With PBEsol, we obtain for Hf3VN4 (C2/m) a density of states within about 0.4 eV of the Fermi energy of 0.447 states/eV per atom.

With LAK, we obtain for HfZr3N4 (Pm-3m) a density of states within about 0.4 eV of the Fermi energy of 0.317 states/eV per atom.

With PBE+D3, we obtain for ordered Cs0.5K0.5Na4Ba (P3m1, trigonal) a density of states within about 0.4 eV of the Fermi energy of 0.749 states/eV per atom.

With LDA, we obtain for an I atom occupying a Te lattice site (I_Te) (next to 3 W) in NbWTe4 (P-6m2, hexagonal) (1 out of 16) (remark: doubtful: the average over energy may be far from the value at the Fermi level itself, and can even change the other way) a density of states within about 0.4 eV of the Fermi energy of 0.476 states/eV per atom.

Calculations on Hf2NP (R-3m, rhombohedral) with PBE yield a density of states within about 0.4 eV of the Fermi energy of 0.259 states/eV per atom.

Calculations on a Ge atom occupying a Sb lattice site (Ge_Sb) in half-Heusler MnPtSb (1 out of 8) with LAK yield a density of states within about 0.4 eV of the Fermi energy of 0.329 states/eV per atom, a spin polarization around the Fermi energy of 40.18 %, a total magnetic moment per cell of 32.6 μ_B and a maximum local spin moment of 4.200 μ_B.

With LAK, we obtain for D022 vanadium trialuminide a density of states within about 0.4 eV of the Fermi energy of 0.196 states/eV per atom.

With r2SCAN, we obtain for ZrSnSe3Te (P3m1, trigonal) a density of states within about 0.4 eV of the Fermi energy of 0.125 states/eV per atom.

With r2SCAN, we obtain for Pt3PdSi4 (Pmc21, orthorhombic) a density of states within about 0.4 eV of the Fermi energy of 0.239 states/eV per atom.

Calculations on ordered WGe0.5Si1.5 (Pm, monoclinic) with r²SCAN+rVV10 yield a density of states within about 0.4 eV of the Fermi energy of 0.115 states/eV per atom.

With r2SCAN, we obtain for a neutral In vacancy in InCu3O2 (R-3m) (24-atom cell) a density of states within about 0.4 eV of the Fermi energy of 0.167 states/eV per atom.

With r2SCAN, we obtain for Ir2PtAl4 (C2/m, monoclinic) a density of states within about 0.4 eV of the Fermi energy of 0.454 states/eV per atom.

Calculations on an isolated sheet of HfSn2Te6 with PBEsol yield a density of states within about 0.4 eV of the Fermi energy of 0.390 states/eV per atom.

Calculations on PdNiAs (P31m, trigonal) with r2SCAN yield a density of states within about 0.4 eV of the Fermi energy of 0.560 states/eV per atom.

Calculations on ordered Cs0.5Rb0.5SbO3 (Fm-3m, cubic) with r²SCAN+rVV10 (remark: doubtful) yield a density of states within about 0.4 eV of the Fermi energy of 0.109 states/eV per atom.

Calculations on Cd substituting for Pt in PtAsCu6 (Fm-3m) (1 in 4) with PBEsol yield a density of states within about 0.4 eV of the Fermi energy of 0.369 states/eV per atom.

Calculations on a Pt atom occupying a Ni lattice site (Pt_Ni) in Mo6RuNi (Pm-3, cubic) (1 out of 4) with PBE yield a density of states within about 0.4 eV of the Fermi energy of 1.079 states/eV per atom.

With PBEsol, we obtain for Ti substituting for Zr in C15 ZrZn2 (Fd-3m) (1 in 8) (remark: doubtful) a density of states within about 0.4 eV of the Fermi energy of 0.966 states/eV per atom.

Calculations on Ge substituting for Sb in SbNbS4 (P-6m2) (25% Ge) with PBE yield a density of states within about 0.4 eV of the Fermi energy of 0.577 states/eV per atom.

With rSCAN, we obtain for Si substituting for N (next to 4 Ga) in Ga2AlN2As (P3m1) (1 in 8) a density of states within about 0.4 eV of the Fermi energy of 0.100 states/eV per atom.

With vdW-DF, we obtain for Mn substituting for Fe (13-fold site) in Fe2P (P4/nmm) (6.25% Mn) a density of states within about 0.4 eV of the Fermi energy of 0.943 states/eV per atom, a spin polarization around the Fermi energy of -57.08 %, a total magnetic moment per cell of 23.55 μ_B and a maximum local spin moment of 2.499 μ_B.

Calculations on SnSiGe2 (P-4m2) with LDA yield a density of states within about 0.4 eV of the Fermi energy of 0.070 states/eV per atom.

With LDA, we obtain for a neutral Mo vacancy in MoNbS2Se2 (P3m1) (24-atom cell) a density of states within about 0.4 eV of the Fermi energy of 0.585 states/eV per atom.

With PBE, we obtain for W2Re2S4TeSe3 (Pm) a density of states within about 0.4 eV of the Fermi energy of 0.392 states/eV per atom.

With PBEsol, we obtain for Zn4ZrP2As2 (P4/mmm) a density of states within about 0.4 eV of the Fermi energy of 0.175 states/eV per atom.

With r2SCAN, we obtain for a vanadium atom occupying a Zr lattice site in ordered Zr0.25Ti0.75N (Pm-3m, cubic) (1 out of 4) a density of states within about 0.4 eV of the Fermi energy of 0.424 states/eV per atom.

With r²SCAN+rVV10, we obtain for S substituting for P in LaNi2P2 (I4/mmm) (25% S) a density of states within about 0.4 eV of the Fermi energy of 0.637 states/eV per atom.

With r2SCAN, we obtain for Nb3SnS8 (Imm2) (remark: doubtful) a density of states within about 0.4 eV of the Fermi energy of 0.529 states/eV per atom.

With WC, we obtain for body-centered cubic silver (remark: doubtful) a density of states within about 0.4 eV of the Fermi energy of 0.283 states/eV per atom.

With LDA, we obtain for Ru3IrO8 (P2/m, monoclinic) a density of states within about 0.4 eV of the Fermi energy of 0.555 states/eV per atom, a Hill shear modulus of 98.06 GPa and an E_Hill of 266.2 GPa.

With rev-vdW-DF2, we obtain for a Sb atom occupying a Si lattice site (Sb_Si) in YRu2Si2 (I4/mmm, tetragonal) (1 out of 10) a density of states within about 0.4 eV of the Fermi energy of 0.485 states/eV per atom.

With LDA, we obtain for a Zn atom occupying a Ga lattice site (Zn_Ga) in ordered In0.5Ga0.5 (Pm-3m, cubic) (1 out of 16) (remark: doubtful) a density of states within about 0.4 eV of the Fermi energy of 0.448 states/eV per atom.